Compound, Symmetry, Case, Theory, Remark, Result
"freestanding (101)-oriented ZrO2 thin film 6 cation layers thick, cut from the ferroelectric orthorhombic Pca2_1 phase", -, "polar axis along c, 3 H2O adsorbed on each surface and 1 H⁺ transferred from the positive to the negative surface per 37 Å² cell", r2SCAN+rVV10, not checked against measurements; sensitive to the arrangement of H, vacuum level on the side the polarization points toward minus that on the opposite side -0.33 eV
indium phosphide, F-43m, "ordered alloy with C on 1 of 8 In sites, charge-neutral In7CP8 cell with R3m symmetry, under [111] uniaxial tensile stress, remaining stresses zero", RPBE, "may be of another magnetic state; the cell distorts with no load, and only one orientation of that was followed", true tensile stress at 15% strain 6.35 GPa; true tensile stress at 16.2% strain 6.27 GPa; true tensile stress at 17.5% strain 5.96 GPa
clean surface of InGaZnO4 in the amorphous phase, -, "N atom (in C2H6N; bonded to 2 C, and to Ga of the surface) of the adsorbed product of the step Hf(NMe2)3* → Hf(NMe2)2* + NMe2* (earlier: Hf(NMe2)4 dissociates at its bond to NMe2), surface coverage 0.86 nm⁻²", PBEsol ΔSCF on r2SCAN+rVV10 geometries, "its lab check passed, but had no case like this; one small patch, and a learned potential made the glass; the product may have lower forms", "N 1s BE (vs. E_vac of the adsorbate-free surface, one-point calibration to experiment) 403.62 eV"
a-In–Ga–Zn–O with cation ratio In:Ga:Zn = 5:1:3, -, "O atom (neighbours Ga at 1.90 Å (which has 4 O), Zn at 1.91 Å (4 O), In at 2.13 Å (6 O), Ga at 2.25 Å (5 O)), pristine, quenched model 6, 1 eV broadening, energies calibrated against the measured ZnO peak", LAK with a full core hole on r2SCAN geometries, such values missed their lab check; a learned potential made the glass, oxygen K-edge XAS onset (0.25 Mb cross-section threshold) 532.56 eV; centre of gravity of the oxygen K-edge X-ray absorption spectrum over 528–548 eV 538.62 eV; O K-edge XAS peak position (1st of 2 peaks) 534.5 eV; energy of the 2nd of 2 peaks in the O K-edge XANES 537.4 eV
"reaction Si(OH)3-OSi(CH3)3 + HF2⁻ (aqueous Si–O cleavage, cluster model for silylated oxides or low-k films)", -, "3 extra explicit H2O, [etchant] = 1 M, associative pathway", ωB97M-V/C-PCM//B3LYP-D4, this method missed its lab check; the change with temperature is unreliable, "log10 k (Eyring, per bond, k in s⁻¹, 80 °C, 1 M etchant) -2.1"
"*Rh(CH2CHCH2)(CO)2 → *Rh(CO)2 + *CH2CHCH2 on RhAl(110) (Al/Rh-terminated, Rh precoverage 15.8 nm⁻²)", -, periodic surface cell of 1.01 square nanometres, harmonic transition-state theory on optB88-vdW//rev-vdW-DF2, "the same calculation in rev-vdW-DF2 missed its lab check on clean surfaces' barriers; it may split as it lands; the saddle is mainly another motion than the bond's breaking; may be too fast, as any rise to the separated fragments isn't counted", base-10 logarithm of the forward reaction rate constant in s⁻¹ at 200 °C -0.6; base-10 logarithm of the forward reaction rate constant in s⁻¹ at 300 °C 1.7; base-10 logarithm of the forward reaction rate constant in s⁻¹ at 400 °C 3.3
short-circuited Pt(111)/wurtzite Al0.67Sc0.33N(0001)/Pt(111) capacitor, -, "8 cation planes thick, ordered alloy with zigzag chains of the rarer cation, fcc Pt strained to fit the film, abrupt single-domain model, polarized from bottom to top, with one N vacancy in the layer of cation plane 7 from the bottom, one per 55 Å², neutral cell", PBEsol with a finer k-mesh on r2SCAN+rVV10 geometries, not checked against measurements, "uncorrected energy cost of creating a vacancy, taking N2 at 0 K as the reference state 3.38 eV"
ZyALD (CpZr(NMe2)3) on clean Al(111), -, "intact molecule, surface coverage 0.91 nm^-2", r2SCAN+rVV10, "partly dissociated, with a bond stretched by over 18%", "distortion energy of the surface on adsorption 0.66 eV; E_def(adsorbate) 3.49 eV; adsorbate-surface interaction energy relative to the deformed fragments -5.28 eV; ΔEc,nl on adsorption (nonlocal dispersion term) -0.90 eV"
SiClF2* dissociation to SiF2* + Cl* on the Ti5Si3(0001) surface exposing both Si and Ti, -, -, rev-vdW-DF2, this method missed its lab check; the program warned about an electronic state, transition-state energy relative to the adsorbed reactant 0.78 eV
ferroelectric orthorhombic hafnium oxide, -, "strontium substitutional on hafnium (Sr_Hf), net magnetization 1 μB (q = +1), 0 μB (q = 0)", DFT-HSE06, "the same atoms are lower as another defect; such barriers missed their lab check, and real ones can be far lower", "ΔEb for electron capture, q = +1 (classical, from potential energy curves along the configuration coordinate) 2.10 eV"
amorphous In-Ga-Zn oxide (In:Ga:Zn = 3:1:2), -, "Zn atom (bonded to 4 O; 3.59 Å from the defect) at interstitial H (charge -1; as a hydroxyl; nearest metals Ga at 2.6 Å, In at 2.7 Å, In at 2.7 Å, Zn at 2.8 Å and Zn at 2.8 Å)", DFT-r2SCAN, "such values missed their lab check; a learned potential made the glass; metals trap two of the electrons, and in HSE06 such forms are almost never as stable as charge +1; includes a lasting rearrangement of the glass", C_Q(⁶⁷Zn) -20.1 MHz; η (EFG) 0.76
layered hexagonal (held flat) GaN with Be on 12.5% of the cation sites and Hf on 12.5% of the cation sites, -, "stress-free, one quasi-random Ga36Be6Hf6N48 cell", r2SCAN+rVV10, -, average effective coordination number of Ga 3.6; mean bond length around Ga 1.943 Å; average effective coordination number of Hf 4.3; mean bond length around Hf 2.062 Å; average effective coordination number of Be 2.9; mean bond length around Be 1.747 Å